When the GaS/WTe$_2$ vdW heterojunction is calculated with r2SCAN+rVV10 with HSE06 band edges, the E$_c$(top layer) - E$_c$(bottom layer) is 0.056 eV.

We ran r2SCAN+rVV10 with HSE06 band edges on the Mo$_{0.5}$W$_{0.5}$Te$_2$/PtSe$_2$ vdW heterojunction and found that its E$_c$(top layer) - E$_c$(bottom layer) is 0.327 eV.

We ran r2SCAN+rVV10 with HSE06 band edges on the PtSTe/MoS$_2$ vdW heterojunction and found that its E$_c$(top layer) - E$_c$(bottom layer) is 0.290 eV.

We ran r2SCAN+rVV10 with HSE06 band edges on BiI3 on In2Se3-tet and found that its E$_c$(top layer) - E$_c$(bottom layer) is -0.651 eV.

We ran r2SCAN+rVV10 with HSE06 band edges on the Mo$_{0.5}$W$_{0.5}$Te$_2$/In2Se3-oct vdW heterojunction (remark: unreliable, as it has next to no gap) and found that its E$_c$(top layer) - E$_c$(bottom layer) is 1.477 eV.

When WSeTe on PdSe2 is calculated with r2SCAN+rVV10 with HSE06 band edges, the E$_c$(top layer) - E$_c$(bottom layer) is 0.418 eV.

When the WSSe/PtTeS vdW heterojunction is calculated with r2SCAN+rVV10 with HSE06 band edges (remark: unreliable, as it has next to no gap), the E$_c$(top layer) - E$_c$(bottom layer) is 1.707 eV.

When the BiOBr/GeS vdW heterojunction is calculated with r2SCAN+rVV10 with HSE06 band edges, the E$_c$(top layer) - E$_c$(bottom layer) is -1.754 eV.